DFT results

r2SCAN with HSE06 band edges predicts that the point defect B_O in ordered Hf0.5Zr0.5O2 (P-1) (ordered alloy, Wyckoff 2i, site environment 1 Hf + 2 Zr + 1 O, d_avg = 2.20 Å) has a zero-phonon line for electron capture in charge state +4 of 2.78 eV, a lattice reorganization energy λ (e⁻ capture, initial q = +4) of 1.76 eV and a PL band width W(300 K) for electron capture by the +4 state of 0.73 eV.
CCSD(T)//ωB97X-D3(BJ) gives the gas-phase dissociative ionization e⁻ + TaMe5 → TaMe4⁺ + CH3 + 2 e⁻ (remark: not checked against measurements) a 0 K thermochemical limit for the reaction of 8.15 eV.
r2SCAN+rVV10 gives the reaction [C4H10N]* + Hf(NMe2)4 → NMe2* + [C4H10N]Hf(NMe2)3 (Hf(NMe2)4 = tetrakis(dimethylamido)hafnium) at a full inhibitor layer of butylamine (bound by BuNH2 → C4H10N* + ½ H2; 6.1 per nm²), less one molecule per cell, on clean (111) facet of Cu (surface cell area 1.48 nm²) (remark: not checked against measurements; a higher saddle may lie on the way; an inhibitor lifts off the surface, over an unknown barrier; includes a rearrangement of the surface; the top may be a constrained point on the way into the layer) an apparent barrier (transition state vs. separated reactants) of 1.24 eV.
PBEsol ΔSCF on r2SCAN+rVV10 geometries predicts that a Cl atom (in ClMoO2; bonded to Mo) of the adsorbed product of the step N-H* + MoO2Cl2 → N-MoO2Cl* + HCl on Si(100)-(2×1) slab with one NH2 at the same end of every dimer in a row and one H at the opposite end (0.85 nm⁻² coverage) (remark: not checked against measurements; the product may have lower forms; less sure, as electrons probably drifted into a level that the hole pulls down) has a Cl 2p3/2 binding energy shift relative to Cl bonded to Mo in gas-phase MoO2Cl2 of -2.95 eV.
r2SCAN on r2SCAN+rVV10 geometries gives an N atom (bonded to 2 C and Hf) of intact adsorbed Hf(NMe2)4 on uncovered (0001) face of ruthenium (0.99 nm⁻² coverage) (remark: the hole is probably overscreened in this small cell; a charge-transfer final state, so the main line may lie higher) a Bader charge of N with the core hole (hole charge included) of -1.19 e and a core-hole-induced increase in the adsorbate's Bader electron count (overestimates CT) of 0.72.
DFT (PBEsol) gives an isolated Mo adatom at an Cu-alloyed close-packed step edge on Mo(110) (Cu in alternate edge sites) (remark: the adatom is metastable, as it's lower once it enters or rearranges the surface; the added element's arrangement is assumed) an E(step foot) − E(terrace) of -0.698 eV.
ωB97M-V//r2SCAN+rVV10 predicts that the reaction La(OCH3)2* + F* + Si(CH3)3(OCH3)(g) → La(OCH3)3* + SiF(CH3)3(g) at a top La atom (originally bonded to 9 F) on LaF3(0001) (1.33 nm² cell) (remark: not checked against measurements) has an energy of reaction for ligand uptake of 0.11 eV.
DFT (PBEsol) gives perovskite SrTiO3 with 1 Zr for Ti in 4 formula units ((001) film clamped to the lattice of SrMoO3, space group P1, pseudocubic axes a ≤ b, single domain at 0 K and fixed strain) (remark: the same calculation in r2SCAN+rVV10 missed its lab check; for one orientation of the dopants; the cell is polar, so this may be a frozen ferroelectric's response; r2SCAN+rVV10 missed a lab check of how strain shifts anatase's soft mode; omits the quantum motion that keeps real SrTiO3 non-polar) a change in out-of-plane polarization from 0 to 1 MV/cm, for the softer sign of the field of 4.92 μC cm⁻² and an electrostatic energy density stored at 1 MV/cm in the dielectrically softer direction along the film normal of 2.57 J/cm³.
r2SCAN-D4//ωB97X-D3(BJ) gives gaseous Nb(OEt)3 (name: triethoxoniobium) a S–T gap E_triplet − E_singlet (without ZPVE) of 0.10 eV.
harmonic transition-state theory on optB88-vdW//rev-vdW-DF2 predicts that loss of one O atom from adsorbed MoOI to the surface, forming MoI* and O*, on Si-terminated MoSi2(112) in the tetragonal phase (remark: the same calculation in rev-vdW-DF2 missed its lab check on barriers) has a log10(k1/s⁻¹), forward step, T = 200 °C of 2.7, a log10(k1/s⁻¹), forward step, T = 300 °C of 4.5, a log10(k1/s⁻¹), forward step, T = 400 °C of 5.7 and a log10 of the backward rate constant in site⁻¹ s⁻¹ at 300 °C and unit coverages of 4.3.
HSE06 + one-dimensional multiphonon theory gives the point defect Al_Hf in baddeleyite-type HfO2 (spin-polarized, total moment 2 μB at charge state +1 and 1 μB at charge state 0) (remark: the same atoms are lower as another defect; the host also self-traps holes; from an extrapolated curve; near or past the s-wave limit, so it only shows fast capture; such values missed their lab check badly, and real capture can be far faster) a direct NMP hole capture cross section, 300 K, charge state 0 of 1.4e-15 cm², a direct NMP hole capture cross section, 150 K, charge state 0 of 9.1e-16 cm², a direct NMP hole capture cross section, 450 K, charge state 0 of 1.7e-15 cm², a Cp (300 K, direct multiphonon capture, defect charge q = 0 before capture) of 8.9e-09 cm³/s and a local Arrhenius activation energy of the cross-section for capturing a hole at charge 0, near 300 K of 0.02 eV.
RPBE on r2SCAN+rVV10 geometries predicts that one Mn atom on free-standing graphene with a divacancy (remark: not checked against measurements; leaving the opening costs more) has a penetration barrier through the sheet from the landing site of 0.32 eV.
HSE06 hybrid DFT gives titanium interstitial embedded in the layer of an unsupported 2H-WSe2 monolayer (remark: the same atoms are lower as another defect; such sites, shapes and spins missed their lab check) a net spin magnetic moment (q = +1) of 1 μ_B, a Ti–Se bond length to the nearest neighbor (q = +1) of 2.36 Å, a net Bader charge of Ti in the +1 charge state of 1.40 e, a net spin magnetic moment (q = 0) of 0.0 μ_B, a Ti–Se bond length to the nearest neighbor (q = 0) of 2.38 Å and a net Bader charge of Ti in the 0 charge state of 1.42 e.
r2SCAN+rVV10 predicts that the reaction Si-CH3 + H2O → Si-OH + CH4 of one molecule with one Si-CH3 bond in hydrogenated a-SiC containing 42 atom % H (Si40C44H60 supercell) (one 1.85 Å bond, chosen for its low-lying saddle point, between the attacked Si (bonded to 4 C) and the leaving C (bonded to 3 H and 1 Si, at 105°, 111° and 116° to the bond)) (remark: this method missed its lab check on reaction energies; the glass is a bond-switching model) has a net reaction energy (zero at infinitely separated molecule and glass, byproduct evolved as free gas, exothermic negative) of -1.37 eV.
B2GP-PLYP-D3(BJ)//ωB97X-D3(BJ) predicts that the reaction HCN(g) → CH(g) + N(g) (parent molecule: hydrogen cyanide) (remark: not checked against measurements) has a BDE at 0 K of 9.61 eV.
r2SCAN+rVV10 on rev-vdW-DF2 geometries predicts that single Pb atom on freestanding 1H-NbS2 monolayer with one S vacancy in the top S layer (remark: this method missed its lab check; noisy, as this method makes the sheet falsely magnetic) has an E_bind at the most favourable binding site, free-atom reference, positive when bound of 3.59 eV, a saddle-point energy for permeation relative to the free atom of 1.95 eV, a relative energy of the deepest site (zero: adatom on pristine sheet) of 0.11 eV and a saddle-point energy for permeation through the sheet, relative to an adatom on the pristine sheet of 5.65 eV.